Co2SiO4 (I41/amd), Al substituting for Si, 1 in 4 / DFT-PBE / substitutional energy: -0.04 eV
vacancy-ordered double perovskite cesium hexachlorotellurate, substitutional bismuth impurity at the tellurium site, 1 out of 4 / r²SCAN+D4 / substitutional energy: -0.63 eV
ordered SnS₁.₅Se₀.₅ (#44), substitutional bromine impurity at the selenium site, 1 out of 4 / MACE-MPA-0+D3(BJ) (machine-learned potential) / substitutional energy: -0.60 eV
zirconium mononitride (ZrN) (#164), substitutional carbon impurity at the nitrogen site, 1 out of 18 / DFT-PBEsol / substitutional energy: 2.07 eV
SiCO₄ (#20), substitutional germanium impurity at the silicon site, 1 out of 4 / PBE+D3(BJ) (remark: doubtful: it includes the strain energy of another functional's geometry) / substitutional energy: 3.49 eV
β-silicon nitride, substitutional boron impurity at the silicon site, 1 out of 12 / DFT-PBEsol / substitutional energy: 2.58 eV
ordered Zr₀.₅Ti₀.₅Si₂ (#38), substitutional aluminum impurity at the silicon site (site 4 of 4), 1 out of 20 / MACE-MPA-0 (machine-learned potential) / substitutional energy: 0.24 eV
TiTaMo₆ (#123), substitutional lead impurity at the titanium site, 1 out of 4 / MACE-MPA-0 (machine-learned potential) / substitutional energy: 2.98 eV
HfTaC₂ (#166), substitutional zirconium impurity at the hafnium site, 1 out of 7 / DFT-PBE (remark: doubtful: it includes the strain energy of another functional's geometry) / substitutional energy: 0.18 eV
Bi3Se4 (R-3m), As substituting for Bi (site 1 of 2), 1 in 12 / PBE+D3 (remark: doubtful: it includes the strain energy of another functional's geometry) / substitutional energy: 0.80 eV
rock-salt titanium monocarbide, substitutional hafnium impurity at the titanium site, 1 out of 16 / DFT-r2SCAN / substitutional energy: 0.24 eV
wurtzite zinc telluride, substitutional magnesium impurity at the zinc site, +0.8% biaxial strain in the (0001) plane, 1/18 doping / PET-OMat-S+D3(BJ) (machine-learned potential) / substitutional energy: -0.83 eV
TaMoS₄ (#187), substitutional chromium impurity at the molybdenum site, +1% biaxial strain in the (0001) plane, 1/4 doping / PBE+D3(BJ) (remark: doubtful) / substitutional energy: 1.00 eV
cobalt (Co) (#225), substitutional aluminum impurity, 1 out of 27 / DFT-PBE / substitutional energy: -0.88 eV
SnSiO4 (Cmmm), F substituting for O (4-fold site), 1 in 16 / DFT-PBEsol (remark: doubtful) / substitutional energy: 0.34 eV
La₃GdPt₄Bi₄ (#215), substitutional zinc impurity at the platinum site, 1 out of 8 / MACE-MPA-0 (machine-learned potential) / substitutional energy: 1.69 eV
HfTaSe3Te (Pm), S substituting for Se (site 4 of 6), 1 in 12 / rev-vdW-DF2 (remark: doubtful: it includes the strain energy of another functional's geometry) / substitutional energy: -0.62 eV
TiSn₂S₃Se₃ (#156), substitutional antimony impurity at the tin site (site 2 of 2), 1 out of 8 / r²SCAN+D3(BJ) (remark: doubtful: it includes the strain energy of another functional's geometry) / substitutional energy: 1.07 eV
Pt₃NiSi₄ (#6), substitutional germanium impurity at the silicon site (next to 2 Ni and 4 Pt), 1 out of 16 / PET-MAD-S 1.6 (machine-learned potential) / substitutional energy: 0.52 eV
lead(II) sulfide (PbS) (#139), substitutional chlorine impurity at the sulfur site, -0.5% biaxial strain in the (001) plane, 1/16 doping / DFT-PBE / substitutional energy: -0.18 eV
K₃GaO₃ (#12), substitutional barium impurity at the potassium site (6-fold site), 1 out of 12 / DFT-r2SCAN (remark: doubtful: it includes the strain energy of another functional's geometry) / substitutional energy: 0.14 eV
TiSi (Cmmm), Hf substituting for Ti, 1 in 16 / DFT-r2SCAN (remark: doubtful: it includes the strain energy of another functional's geometry) / substitutional energy: 0.36 eV
ZrWSe₂Te₂ (#156), substitutional antimony impurity at the zirconium site, 1 out of 4 / DFT-PBE (remark: doubtful: it includes the strain energy of another functional's geometry) / substitutional energy: 3.66 eV
PtMg₂ (#225), substitutional zinc impurity at the magnesium site, 1 out of 16 / PET-OMAD-S (machine-learned potential) / substitutional energy: 0.36 eV